{"compound": "Mn3CoNi4", "space_group": "P4/mmm", "method": "LDA", "magnetic moment [Bohr magnetons per atom]": 0.8}
{"compound": "Hf3Ta2VN6", "space_group": "P3m1", "method": "SevenNet-l3i5 (machine-learned potential)", "E_form [eV atom⁻¹]": -1.4}
{"compound": "Sn3SSe3Te2", "space_group": "P3m1", "system": "ordered, space group P3m1, 25% unlike pairs", "method": "mTASK", "theoretical bandgap [eV]": 0.0}
{"compound": "La2Te2S", "space_group": "R-3m", "system": "biaxially strained by +3% in the (0001) plane, cell otherwise fixed", "method": "TASK", "m_e* [m_0]": 0.92}